First-principles data

Cu₂RhPt (space group I4̄m2); GGA-PBEsol (remark: without LO-TO splitting); highest zone-center phonon: 236 cm-1